Compound & Symmetry & Functional & Result \\
\hline
AgAu6 & R-3 & r²SCAN & average Bader volume of Ag 15.7 Å3; average Bader volume of Au 17.9 Å3 \\
Ca3Ga2Ge2 & Immm & r²SCAN & average Bader volume of Ca 15.3 Å3; average Bader volume of Ga 24.8 Å3; average Bader volume of Ge 36.2 Å3 \\
Na4CdTeO6 & C2, no. 5 & r²SCAN & average Bader volume of Na 8.1 Å3; average Bader volume of Cd 14.9 Å3; average Bader volume of Te 8.8 Å3; average Bader volume of O 15.3 Å3 \\
C6H9N3O5 & P-1, no. 2 & r2SCAN+rVV10 & average Bader volume of C 7.2 Å3; average Bader volume of H 3.3 Å3; average Bader volume of O 16.5 Å3; average Bader volume of N 14.9 Å3 \\